Computed values

compound & space group & system & method & result & expt. \\
\hline
tetragonal MoSrO₄ & - & - & sX-LDA & theoretical direct band gap 5.047 eV & - \\
KRbSe₅ & Cm, #8 & - & LC-ωPBE & theoretical direct band gap 5.787 eV & - \\
HfOS & P4/nmm, #129 & - & mBJ & theoretical direct band gap 2.116 eV & - \\
Ca2HfOS3 & Immm & - & DD-r2SCANH & theoretical direct band gap 2.914 eV & - \\
15R-SiC & - & - & revPBE0 & theoretical direct band gap 5.021 eV & SiC (cubic, F-43m): smallest direct gap 6.0 eV (300 K) \\
Bi₃Mg₄K₂Cs₂Sb & I4mm, #107 & - & mTASK & theoretical direct band gap 2.770 eV & - \\
InTlRb₂Br₄ & P2/m, #10 & on the lattice of K2TlInBr4 & GW (G0W0 from r2SCAN) & theoretical direct band gap 4.451 eV & - \\
InAl2BAs4 & P3m1 & on the lattice of InAl2BP4 & HISS & theoretical direct band gap 0.537 eV & - \\
MgSO₄ & I4̄, #82 & +0.5% uniaxial strain along [001] & HSE06 & theoretical direct band gap 7.427 eV; strain energy Es -0.020 meV per atom; uniaxial stress (tension positive) 0.136 GPa & - \\
Al₂CaC₂ & P3̄m1, #164 & - & HSE06 & theoretical direct band gap 2.787 eV & - \\
Zn₃Be₂S₄Se & I4̄m2, #119 & - & HSE06 & theoretical direct band gap 3.868 eV; mh* (harmonic average over directions) 0.439 mₑ & - \\
AlSc₂GaN₄ & Pmmm, #47 & - & PBEsol & theoretical direct band gap 0.734 eV & - \\